First-principles data

monoclinic Hf1 S1 Se1 Te2 Zr1 (Pm), (1+1) SL by PBE+D3(BJ) → DOS near E_F (about ±0.4 eV) 0.235 states/eV per atom
InGaSb2 (C222) by AM05 → DOS near E_F (about ±0.4 eV) 0.411 states/eV per atom
orthorhombic Ge4 Ti2 V1 Zr1 (Pmmm) by PBE → DOS near E_F (about ±0.4 eV) 0.633 states/eV per atom
cubic antiperovskite Cu3PdN by BLYP → DOS near E_F (about ±0.4 eV) 0.135 states/eV per atom
monoclinic Nb2 Re4 Ta1 Ti1 (P2/m), (1+1) SL by PBEsol → DOS near E_F (about ±0.4 eV) 0.555 states/eV per atom
trigonal Cu1 Ni1 Ru4 (P-3m1), (1+1) SL by revPBE → DOS near E_F (about ±0.4 eV) 1.178 states/eV per atom
Cu4CoNiSn2 (Amm2), 1 + 1 superlattice by PBE → DOS near E_F (about ±0.4 eV) 0.583 states/eV per atom
orthorhombic As2 La1 Rh2 Y1 (Pmm2), (2+2) SL by vdW-DF2 → DOS near E_F (about ±0.4 eV) 0.596 states/eV per atom
MoTaSe2S2 (P-6m2), 2 + 2 superlattice by rev-vdW-DF2 (remark: doubtful) → DOS near E_F (about ±0.4 eV) 0.361 states/eV per atom
orthorhombic Al1 Cu1 Mo1 Ni1 (Pmmm) by r²SCAN (remark: doubtful: the average over energy may be far from the value at the Fermi level itself, and can even change the other way) → DOS near E_F (about ±0.4 eV) 0.897 states/eV per atom
orthorhombic Co2 Fe1 Mn1 (Immm) by PBE → DOS near E_F (about ±0.4 eV) 1.099 states/eV per atom, spin polarisation near the Fermi level -10.37 %, maximum local spin moment 2.722 μ_B
Nb2Mo4IrPt (Pm) by LDA → DOS near E_F (about ±0.4 eV) 1.040 states/eV per atom
orthorhombic Au3 Ir4 Pd3 (Pmmn), (2+2) SL by PBEsol → DOS near E_F (about ±0.4 eV) 1.257 states/eV per atom
HfZrCN (P3m1), 2 + 2 superlattice by LDA → DOS near E_F (about ±0.4 eV) 0.251 states/eV per atom
hexagonal Ga1 Sn1 Ti4 (P-6m2), (1+1) SL by PW91 → DOS near E_F (about ±0.4 eV) 0.927 states/eV per atom
monoclinic As1 Bi1 Li2 Mg2 (P2_1/m), (4+4) SL by LDA → DOS near E_F (about ±0.4 eV) 0.134 states/eV per atom